{"formula": "Li2CdSnS4", "sg": "I-42m", "xc": "PBEsol", "formation energy from the elements [eV/atom]": -0.86}
{"formula": "RbAs", "sg": "P212121", "case": "at 3 GPa", "xc": "HSE06@PBE", "calculated lowest direct bandgap [eV]": 1.419}
{"formula": "Pt4S7Te", "sg": "R3m", "xc": "MACE-MPA-0 (machine-learned potential)", "elastic stiffness constant C44 [GPa]": 21.06}
{"formula": "ordered In0.5Sc0.5N", "sg": "P3m1", "case": "under uniaxial strain of +2% in the [1-100] direction", "xc": "GLLB-SC", "average electron effective mass [m_0]": 0.22}
{"formula": "ordered InSe0.75S0.25", "sg": "P3m1", "xc": "PBE+D3(BJ)", "average volume per atom [Å³/atom]": 28.9}
{"formula": "HgNiLaSi", "sg": "Cmmm", "case": "+2% (001) biaxial strain, out-of-plane dimension fixed", "xc": "PBE", "mean distance to the closest neighbouring atom [angstrom]": 2.629, "minimum first-shell coordination distance d_min of Si [angstrom]": 2.259, "longest center-to-vertex distance in the Si coordination polyhedron [angstrom]": 2.542}
{"formula": "Zr4Cu4HgGe", "sg": "Cmmm", "case": "-0.5% biaxial strain in the (010) plane", "xc": "SevenNet-0 (machine-learned potential)", "strain energy [meV per atom]": 0.409, "half-trace of the in-plane stress tensor (compression negative) [GPa]": -0.756}
{"formula": "Co3CdMg2O6", "sg": "P3m1", "xc": "PBE", "average volume per atom [Å³/atom]": 10.2}
{"formula": "ZrNb2N3", "sg": "P-3m1", "xc": "PET-OMAD-S (machine-learned potential)", "average volume per atom [Å³/atom]": 10.9}
{"formula": "SnCdMg2O4", "sg": "P4mm", "xc": "MACE-MPA-0 (machine-learned potential)", "average volume per atom [Å³/atom]": 14.7}
{"formula": "ordered Si0.5Ge0.5", "sg": "P-6m2", "case": "(0001) in-plane biaxial strain of +0.8%", "xc": "r2SCAN", "remark": "doubtful", "direction-averaged optical dielectric constant": 12.93}
{"formula": "LaLuO3 (lanthanum lutetium oxide)", "sg": "P3m1", "case": "(0001) in-plane biaxial strain of -1.6%", "xc": "PBEsol", "average volume per atom [Å³/atom]": 13.9}